DFT results

low-density amorphous InGaZnO₄ (5.53 g/cm³), Ga atom (bonded to 4 O; 3.62 Å from the defect) at interstitial H (charge -1; as H on metal; nearest metals Zn at 1.6 Å, Zn at 1.7 Å, In at 3.2 Å, In at 3.4 Å and Zn at 3.4 Å) by LAK on r²SCAN geometries (remark: such values missed their lab check; a learned potential made the glass; usually not the lowest form at this charge) → gallium-71 quadrupolar coupling C_Q 20.3 MHz
amorphous Ga-Zn oxide (Ga:Zn = 5:1), Ga atom (bonded to 4 O; 3.14 Å from the defect) at interstitial H (charge -1; as H on metal; nearest metals Ga at 1.6 Å, Ga at 2.1 Å, Ga at 3.0 Å, Ga at 3.1 Å and Zn at 3.3 Å) by HSE06 on r²SCAN geometries (remark: such values missed their lab check; a learned potential made the glass; usually not the lowest form at this charge; includes a lasting rearrangement of the glass; the sign means little, as η is near 1) → gallium-71 quadrupolar coupling C_Q -19.7 MHz
a-Ga₂O₃, Ga atom (with a share of the trapped electrons; neighbours O at 1.95, 1.95, 2.04 and 2.05 Å; nearest metal Ga at 2.42 Å; 2.61 Å from the defect) at interstitial H (charge -1; as a hydroxyl; nearest metals Ga at 2.6 Å, Ga at 2.6 Å, Ga at 2.8 Å, Ga at 2.9 Å and Ga at 3.1 Å) by r²SCAN (remark: such values missed their lab check; a learned potential made the glass; metals trap two of the electrons, and in HSE06 such forms are almost never as stable as charge +1; includes a lasting rearrangement of the glass; the sign means little, as η is near 1) → gallium-71 quadrupolar coupling C_Q 20.9 MHz, EFG asymmetry parameter η 0.99
amorphous oxide of Ga and Zn in the atomic ratio 1:5, Ga atom (bonded to 4 O; 3.96 Å from the defect) at an O vacancy (charge 0; the missing O was bonded to 4 Zn; nearest metals Zn at 1.6 Å, Zn at 1.7 Å, Zn at 1.7 Å, Zn at 1.9 Å and Zn at 3.7 Å) by r²SCAN (remark: such values missed their lab check; a learned potential made the glass) → gallium-71 quadrupolar coupling C_Q 23.5 MHz, EFG asymmetry parameter η 0.44
amorphous In-Ga-Zn-O (In:Ga:Zn = 1:3:2), Ga atom (bonded to 4 O at 1.84 to 1.85 Å), defect-free, melt-quenched sample 7 by HSE06 on r²SCAN geometries (remark: such values missed their lab check; a learned potential made the glass) → gallium-71 quadrupolar coupling C_Q 9.2 MHz
amorphous In-Ga-Zn-O (In:Ga:Zn = 2:3:1), Ga atom (bonded to 4 O; 3.04 Å from the defect) at interstitial H (charge -1; as H on metal; nearest metals Ga at 1.8 Å, In at 2.0 Å, Ga at 2.8 Å, Ga at 3.0 Å and Ga at 3.2 Å) by HSE06 on r²SCAN geometries (remark: such values missed their lab check; a learned potential made the glass; usually not the lowest form at this charge) → gallium-71 quadrupolar coupling C_Q -14.2 MHz
amorphous In-Ga-Zn oxide (In:Ga:Zn = 3:1:1), Ga atom (bonded to 5 O at 1.85 to 2.06 Å), defect-free, quenched sample 3 by HSE06 on r²SCAN geometries (remark: such values missed their lab check; a learned potential made the glass) → gallium-71 quadrupolar coupling C_Q 16.9 MHz
amorphous In-Ga-Zn-O (In:Ga:Zn = 1:4:1), Ga atom (with a share of the trapped electrons; neighbours O at 1.84, 1.85 and 1.97 Å; nearest metal Ga at 2.46 Å; 1.34 Å from the defect) at an O vacancy (charge 0; the missing O was bonded to 1 In and 2 Ga; nearest metals Ga at 1.3 Å, Ga at 1.6 Å, In at 2.2 Å, In at 3.4 Å and Ga at 3.4 Å) by LAK on r²SCAN geometries (remark: such values missed their lab check; a learned potential made the glass) → gallium-71 quadrupolar coupling C_Q 28.3 MHz, EFG asymmetry parameter η 0.55
amorphous In-Ga-Zn-O (In:Ga:Zn = 1:2:1), Ga atom (bonded to 4 O; 3.35 Å from the defect) at an O vacancy (charge +2; the missing O was bonded to 3 In; nearest metals In at 2.3 Å, In at 2.5 Å, In at 2.7 Å, Ga at 3.3 Å and Ga at 3.9 Å) by HSE06 on r²SCAN geometries (remark: such values missed their lab check; a learned potential made the glass; the sign means little, as η is near 1) → gallium-71 quadrupolar coupling C_Q 10.9 MHz
amorphous In-Ga-Zn oxide (In:Ga:Zn = 2:2:1), Ga atom (bonded to 5 O at 1.87 to 1.97 Å), defect-free, quenched sample 6 by LAK on r²SCAN geometries (remark: such values missed their lab check; a learned potential made the glass) → gallium-71 quadrupolar coupling C_Q 16.4 MHz
amorphous In-Ga-Zn-O (In:Ga:Zn = 1:3:6), Ga atom (bonded to 4 O; 3.65 Å from the defect) at interstitial H (charge +1; as a hydroxyl; nearest metals Zn at 2.5 Å, Zn at 2.5 Å, In at 2.7 Å, Ga at 2.9 Å and Zn at 3.0 Å) by HSE06 on r²SCAN geometries (remark: such values missed their lab check; a learned potential made the glass; the structure isn't a minimum in HSE06) → gallium-71 quadrupolar coupling C_Q 17.4 MHz
amorphous In-Ga oxide (In:Ga = 1:5), Ga atom (bonded to 4 O; to 5 O without the defect; 2.13 Å from the defect) at an O vacancy (charge 0; the missing O was bonded to 3 Ga; nearest metals Ga at 1.5 Å, Ga at 1.8 Å, Ga at 2.1 Å, Ga at 3.2 Å and Ga at 3.5 Å) by r²SCAN (remark: such values missed their lab check; a learned potential made the glass) → gallium-71 quadrupolar coupling C_Q -20.1 MHz, EFG asymmetry parameter η 0.69
amorphous oxide of In and Ga in the atomic ratio 2:1, Ga atom (bonded to 4 O; 3.44 Å from the defect) at an O vacancy (charge +2; the missing O was bonded to 3 In and 1 Ga; nearest metals In at 2.1 Å, Ga at 2.1 Å, In at 2.4 Å, In at 2.7 Å and Ga at 3.1 Å) by r²SCAN (remark: such values missed their lab check; a learned potential made the glass) → gallium-71 quadrupolar coupling C_Q 28.2 MHz, EFG asymmetry parameter η 0.10
amorphous oxide of In and Ga in the atomic ratio 1:2, Ga atom (bonded to 4 O at 1.79 to 1.91 Å), defect-free, melt-quenched sample 2 by r²SCAN (remark: such values missed their lab check; a learned potential made the glass; the sign means little, as η is near 1) → gallium-71 quadrupolar coupling C_Q -18.4 MHz, EFG asymmetry parameter η 0.97
amorphous In-Ga-Zn oxide (In:Ga:Zn = 1:1:2), Ga atom (bonded to 4 O; 2.71 Å from the defect) at interstitial H (charge -1; as a hydroxyl; nearest metals Zn at 2.4 Å, Ga at 2.6 Å, Ga at 2.7 Å, Zn at 3.0 Å and Ga at 3.0 Å) by LAK on r²SCAN geometries (remark: such values missed their lab check; a learned potential made the glass; metals trap two of the electrons, and in HSE06 such forms are almost never as stable as charge +1) → gallium-71 quadrupolar coupling C_Q -10.7 MHz
amorphous In-Ga-Zn-O (In:Ga:Zn = 2:1:1), Ga atom (bonded to 4 O; 2.56 Å from the defect) at an O vacancy (charge +2; the missing O was bonded to 1 In and 2 Ga; nearest metals Ga at 2.3 Å, In at 2.5 Å, Ga at 2.6 Å, In at 3.1 Å and In at 3.6 Å) by HSE06 on r²SCAN geometries (remark: such values missed their lab check; a learned potential made the glass) → gallium-71 quadrupolar coupling C_Q 23.5 MHz